DFT results

DFT-PBEsol gives Cu2ZrTe3 (C2/m) a density of states within about 0.4 eV of the Fermi level of 0.155 states/eV per atom.

DFT-r2SCAN gives a neutral Cu antisite on the Pt site in Pt2Cu3Zn3 (Pmmm) (32-atom cell) a density of states within about 0.4 eV of the Fermi level of 0.303 states/eV per atom.

DFT-r2SCAN predicts that a neutral Te vacancy (4-fold site) in CsUTiTe5 (Pmma) (32-atom cell) has a density of states within about 0.4 eV of the Fermi level of 0.398 states/eV per atom, a spin polarisation near the Fermi level of 51.18 %, a net spin moment of the cell of 9.647 μB and a largest spin moment on one atom of 2.186 μB.

DFT-r2SCAN predicts that Ca2Pd7GaP3 (I-4m2) has a density of states within about 0.4 eV of the Fermi level of 0.381 states/eV per atom.